Crystal & Space group & System & Method & Remark & Isotropic ²⁷Al hyperfine coupling a [MHz] & Axial ²⁷Al hyperfine coupling b (A∥ = a + 2b) [MHz] \\
\hline
wurtzite AlN & P63mc & Hf on Al's site next to Ti on Al's site, charge +1, spin 1/2, about Cs symmetry, nucleus: Al with 4 N at 1.88 to 1.93 Å, 2.99 Å from the atom with the most spin & DD-PBE0 on HSE06 geometries & the isotropic part lacks core polarization & 23.6 & 1.08 \\
α-Al2O3 & R-3c & Zn-Ge pair (Zn_Al–Ge_Al), charge -1, spin 1/2, about C3 symmetry, nucleus: Al with 6 O at 1.85 to 2.00 Å, 3.56 Å from the atom with the most spin, mean of 3 alike & HSE06 & this charge is never the stable one; the isotropic part lacks core polarization & 3.62 & 0.71 \\